Simulation summary

When Nb2C (space group P-3m1) is calculated with PET-OMAD-S (machine-learned potential), the formation energy is -0.54 eV per atom. As measured, Nb2C (phase not stated) has a formation enthalpy of -45.4 kcal/mol (298 K).

When Be2BrCl3 (space group No. 8) is calculated with r²SCAN+D3(BJ), the formation energy is -1.56 eV per atom.

We ran LAK on KI (space group Fm-3m) (remark: doubtful: it includes the strain energy of another functional's geometry) and found that its formation energy is -1.82 eV per atom. Experimentally, it has a formation enthalpy of -327.65 kJ/mol (298 K).

We ran GGA-PBE on Ga3AlP2As2 (space group No. 42) and found that its formation energy is -0.42 eV per atom.

We ran r2SCAN meta-GGA on VTi2Zr2N5 (space group No. 44) (remark: doubtful: it includes the strain energy of another functional's geometry) and found that its formation energy is -1.74 eV per atom.

When Sn8ZnNi (space group No. 21) is calculated with PET-OMat-S (machine-learned potential), the formation energy is -0.03 eV per atom.

We ran PET-OMAD-S+D3(BJ) (machine-learned potential) on c-Na3SbS4 and found that its formation energy is -0.90 eV per atom.

We ran DFT-LDA on ZnMgSiO4 (space group No. 74) (remark: doubtful: it includes the strain energy of another functional's geometry) and found that its formation energy is -2.59 eV per atom.

When BaSrHfTiO6 (space group Pmmm) is calculated with SCAN (remark: doubtful: it includes the strain energy of another functional's geometry), the formation energy is -3.61 eV per atom.

When CdZn3Be2Te6 (space group No. 1) is calculated with GGA-PBE (remark: doubtful: it includes the strain energy of another functional's geometry), the formation energy is -0.40 eV per atom.

We ran PET-MAD-S 1.6 (machine-learned potential) on AuCuAl4 (space group Cmme) and found that its formation energy is -0.15 eV per atom.

When In2TeSe (space group No. 8) is calculated with PBE+D3(BJ), the formation energy is -0.36 eV per atom.